Computed values

Crystal & Space group & Case & Functional & Result \\
\hline
Mg3V2O8 & Cmce & neutral Mg-site vacancy (v_{Mg}), Wyckoff 4a, (x, y, z) = (0, 0, 0), Mg-rich chemical potentials & r2SCAN meta-GGA & defect formation enthalpy ΔH_f 9.2 eV \\
CrRhSnO6(001) surface & P42nm & a half-occupied layer of SnO2 termination above RhO2 and, on the other side, a half-occupied layer of SnO2 termination above CrO2 & r2SCAN meta-GGA & average surface energy of the two slab faces 2.07 J/m^2; isotropic part of the mean tensile surface stress 1.3 N/m \\
Zr2TiTe6(40-1) surface & C2/m & Te termination above Te, Zr, Te and Ti & r2SCAN+rVV10 & outward shift δz of outer Te atoms with respect to mid-slab -0.54 Å \\
CoIn2SnO6 & R3 & - & r2SCAN meta-GGA & convex hull distance ΔE_hull 57 meV atom⁻¹; cohesive energy 4.65 eV atom⁻¹; ρ_calc 6.96 g/cc; formation energy per atom including spin-orbit coupling -1.664 eV atom⁻¹ \\